Calculated properties

| compound | space group | case | method | remark | result |
|---|---|---|---|---|---|
| trigonal divanadium nitride (V2N) | P-31m | Cr in solid solution, rich limits set by the pure elements or spontaneous vacancies, ignoring other compounds | optB86b-vdW on r2SCAN geometries | not checked against measurements | activation energy for interstitial diffusion at equilibrium under V-rich conditions, referenced to the most stable site 4.54 eV; activation energy for interstitial diffusion at equilibrium under N-rich conditions, referenced to the most stable site 6.18 eV |
| a-InGaZnO (In:Ga:Zn = 2:3:1) | - | O atom (bonded to 1 In and 2 Ga at 1.84 to 2.23 Å), defect-free, quenched sample 6 | LAK on r2SCAN geometries | such values missed their lab check; a learned potential made the glass | ¹⁷O quadrupolar coupling constant C_Q 5.23 MHz |
| baddeleyite (zirconium oxide) | - | nearest-neighbor N_O–Ge_Zr pair, charge 0, spin 1/2, on the O site with 3 Zr at a mean 2.09 Å, about C1 symmetry, nucleus: O with 1 Ge at 2.00 Å and 3 Zr at 2.18 to 2.34 Å, 2.9 Å from the atom with the most spin | PBEsol on HSE06 geometries | this charge is never the stable one | isotropic hyperfine parameter a for ¹⁷O -2.10 MHz; anisotropic part b of the ¹⁷O hyperfine interaction (A∥ = a_iso + 2b) -3.18 MHz; ¹⁷O nuclear quadrupole coupling e²Qq/h -3.21 MHz; spin density integrated over the atom's Voronoi cell 0.018 electrons |
| cubic titanium mononitride (TiN) | Fm-3m | step B, running along a close-packed row and exposing a triangular microfacet, on the titanium-terminated (111) surface, unreconstructed, one layer high, from the vicinal (331) surface with terraces 6.0 Å wide, second lowest-energy edge termination in PBEsol at midway chemical potentials, whose least coordinated atom is Ti with 2 neighbours, with 0.33 fewer N atoms per period than the crystal and its terraces would have | RPBE on rescaled PBEsol geometries | the same calculation in r2SCAN+rVV10 missed its lab check; the unreconstructed terrace may be unstable against steps | step formation energy per period at chemical potentials midway between the elemental limits 674 meV; ledge energy per unit length at the centre of the chemical potential window set by the pure elements 222.6 meV/Å; E_step per period (Ti-rich, μ_Ti = μ of pure Ti) 162 meV; E_step per period (N-rich, μ_N = μ of pure N) 1185 meV |
| diamond cubic elemental silicon | - | nearest-neighbor Pt_Si–Ga_Si pair, charge 0, spin 1/2, about Cs symmetry, nucleus: Si with 4 Si at 2.35 to 2.36 Å, 3.95 Å from the atom with the most spin, mean of 2 alike | DFT-HSE06 | - | spin density integrated over the atom's Voronoi cell 0.038 electrons; s-projected spin magnetization within the atom's PAW sphere 0.003 electrons; Np↑ − Np↓ in the atom's PAW sphere 0.013 electrons; d-orbital spin population in the atom's PAW sphere 0.002 electrons |
| monoclinic hafnium dioxide | - | nearest-neighbor H_i–Mg_Hf pair, net spin 1 μB at charge -2 and 0 μB at charge -3, in a metastable form at charge -2 | DFT-r2SCAN | one charge is never the lowest (negative U); the pair isn't bound at some charges; one vibration describes it poorly; such values missed their lab check | Huang–Rhys factor in charge state -2, starting from the geometry of charge state -3 20; 1D effective phonon energy ħΩ, charge -2, -2/-3 CCD 83 meV; 1D effective phonon energy ħΩ, charge -3, -2/-3 CCD 46 meV |
| FeSi-type ruthenium monosilicide | - | K_i defect | DD-RSH-CAM | the guest may have taken a host atom's site | r_min(K–Ru), charge state q = +1 2.44 Å; r_min(K–Ru), charge state q = 0 2.44 Å |
| zircon-type hafnium orthosilicate | - | nearest-neighbor P_Si–La_Hf pair, charge +1, spin 1/2, about C2v symmetry, nucleus: Si with 4 O at 1.61 to 1.62 Å, 1.62 Å from the atom with the most spin | DFT-HSE06 | the isotropic part lacks core polarization | ²⁹Si isotropic hf coupling (Axx + Ayy + Azz)/3 14.5 MHz; axial spin-dipolar term b of the ²⁹Si A-tensor (A∥ = a_iso + 2b) -0.14 MHz |
| cubic molybdenum (Mo) | Im-3m | random distribution of Pt on the Mo sublattice, 3.0 per 100 lattice sites, atoms at rest, averaged over directions | PBEsol + Kubo-Greenwood | - | residual resistivity ρ0 19.3 μΩ-cm; residual resistivity per unit defect concentration 6.4 μΩ cm per % of sites |
| bulk diffusion of O in fcc Ir | - | - | DFT-r2SCAN | this method missed its lab check | activation enthalpy of diffusion, including any defect formation enthalpy 2.86 eV |
| ZnSe (F-43m) with As replacing 3.12% of the Se atoms (6.9×10²⁰ cm⁻³) | - | periodic array of neutral dopants, at the undoped r2SCAN lattice, no spin-orbit coupling | LAK on r2SCAN geometries | not checked against measurements | distance of EF below the VB edge 0.098 eV; conduction band edge energy measured from the Fermi level 2.293 eV |
| pristine Cu(111) | - | C atom (in CH3N; bonded to 3 H and N) of the adsorbed product of the step NMe2* → NMe* + CH3* (earlier: NMe2 is adsorbed alone), coverage 1.14 per nm² | r2SCAN ΔSCF on r2SCAN+rVV10 geometries | not checked against measurements; the product may have lower forms | core-level C 1s binding-energy shift (relative to C bonded to 3 H and N in gaseous HNMe2, after adding the adsorbate-free surface's work function) -1.62 eV; initial-state part of the C 1s shift (relative to C bonded to 3 H and N in gaseous HNMe2, after adding the adsorbate-free surface's work function) 0.92 eV; final-state (screening) part of the C 1s shift (relative to C bonded to 3 H and N in gaseous HNMe2, after adding the adsorbate-free surface's work function) -2.54 eV |
| NH2/NH-terminated β-Si3N4(0001) (6.0 NH2 nm⁻², 6.0 NH nm⁻²) | - | band of the antisymmetric N-H stretch of NH2 bonded to Hf (one mode per cell) at the reacting site before the step N-Hf(NH2)(NMe2)2* + NH3 → N-Hf(NH2)2(NMe2)* + HNMe2 (earlier: Hf(NMe2)4 binds at N-H and loses NMe2 as HNMe2, then NH3 replaces the grafted group's NMe2 with NH2, releasing HNMe2), 1.5 nm² cell | r2SCAN+rVV10 | - | mean bond length ⟨r⟩ of the stretching bonds 1.014 Å; interatomic force constant along the bond axis, from the Cartesian Hessian 41.1 eV/Å² |
| indium gallium oxide (amorphous, 1 In per 1 Ga) | - | Ga atom (bonded to 4 O; 3.67 Å from the defect) at an O vacancy holding one H (charge -1; as H on metal; the missing O was bonded to 2 In and 1 Ga; nearest metals Ga at 1.9 Å, In at 2.3 Å, In at 2.5 Å, In at 3.6 Å and Ga at 3.7 Å) | LAK on r2SCAN geometries | such values missed their lab check; a learned potential made the glass; it may ionize in a larger cell; metals trap two of the electrons, and in HSE06 such forms are almost never as stable as charge +1 | C_Q(⁷¹Ga) 17.8 MHz |
| indium(III) phosphide (InP) | F-43m | ordered substitutional alloy with Si occupying 1/8 of the P sites, neutral In8P7Si cell of symmetry F-43m, in shear on (111) along [11-2], other stresses relaxed | DFT-r2SCAN | - | strain normal to the shear plane at 1.4% shear strain 0.0 %; strain normal to the shear plane at 3.5% shear strain -0.1 %; strain normal to the shear plane at 7% shear strain -0.2 %; strain normal to the shear plane at 10.5% shear strain -0.3 %; strain normal to the shear plane at 14% shear strain -0.4 %; strain normal to the shear plane at 17.5% shear strain -0.6 % |
| formation of cyclo[CCCCHCHCH]* and H* from cyclo[CCCHCHCHCH]* on the Rh(100) facet | - | - | harmonic transition-state theory on RPBE//rev-vdW-DF2 | - | log₁₀ of the forward rate constant kf (s⁻¹) at 200 °C -2.3; log₁₀ of the forward rate constant kf (s⁻¹) at 300 °C 0.5; log₁₀ of the forward rate constant kf (s⁻¹) at 400 °C 2.5; log10 of the backward rate constant in site⁻¹ s⁻¹ at 300 °C and unit coverages 9.4 |